Sc2Mn2Ga2C (space group C2/m) | GGA-PBEsol | DOS within ~0.2 eV of E_F 0.604 states/eV per atom
Zr3Ni3Ge2Si (space group P-62m) | r²SCAN | crystallographic density D_x 7.508 g/cm³ | mean NN distance 2.541 angstrom | unit cell dimension a 6.461 angstrom | c 3.813 angstrom | mean distance d_avg of the 12 nearest atoms from the Ni site 2.765 angstrom